Computed values

WSiGe (space group Pmmn), (010) surface, 12.0 Å film by DFT (PBEsol) → surface energy γ 2.23 J/m2
Mn<sub>3</sub>Pt (space group P6<sub>3</sub>/mmc, no. 194), (0001) face, d<sub>slab</sub> = 4.0 Å by DFT (LDA) (remark: doubtful) → surface energy γ 3.02 J/m2
YAlN2 (space group P3m1), (11-20) surface, 6.9 Å film by DFT (PBEsol) → surface energy γ 0.98 J/m2
GaAlO<sub>3</sub> (space group R3c, no. 161), (11-20) face, d<sub>slab</sub> = 9.8 Å by PET-OMAD-S (machine-learned potential) → surface energy γ 1.75 J/m2
cubic SrCl<sub>2</sub>, (110) face, d<sub>slab</sub> = 22.0 Å by DFT (r2SCAN) → surface energy γ 0.33 J/m2
WMoN<sub>2</sub> (space group P3m1, no. 156), (11-20) face, d<sub>slab</sub> = 8.7 Å by DFT (PBE) (remark: doubtful: it includes the strain energy of another functional's geometry) → surface energy γ 1.22 J/m2
PbCdTe<sub>2</sub> (space group R-3m, no. 166), (11-20) face, d<sub>slab</sub> = 6.6 Å by WC (remark: doubtful: it includes the strain energy of another functional's geometry) → surface energy γ 0.44 J/m2
zinc blende CdSe (space group F-43m, no. 216), (110) face, d<sub>slab</sub> = 12.9 Å by PBE+D3(BJ) (remark: doubtful: it includes the strain energy of another functional's geometry) → surface energy γ 0.46 J/m2
CaBe<sub>2</sub>Ge<sub>2</sub> (space group P4/nmm, no. 129), (100) face, d<sub>slab</sub> = 3.9 Å by RPBE+D3 (remark: doubtful: it includes the strain energy of another functional's geometry) → surface energy γ 1.09 J/m2
CoNi2 (space group P-3m1), (0001) surface, 6.0 Å film by DFT (PBEsol) → surface energy γ 2.17 J/m2
Ti<sub>4</sub>C<sub>3</sub>N (space group R-3m, no. 166), (11-20) face, d<sub>slab</sub> = 4.5 Å by DFT (PBEsol) → surface energy γ 3.88 J/m2
TaIrSi (space group Pnma, no. 62), (010) face, d<sub>slab</sub> = 3.8 Å by DFT (PBE) → surface energy γ 2.48 J/m2